Simulation summary

tetragonal MnPd5Al in No. 123 | DFT (r2SCAN) | ρλ product along the least favorable axis 19.7 ×10⁻¹⁶ Ω m²
Fe2CoGaN in P4/mmm | DFT (r2SCAN) | minimum Fe–N interatomic distance 1.88 angstrom | minimum Co–N interatomic distance 1.90 angstrom | minimum Co–Ga interatomic distance 2.66 angstrom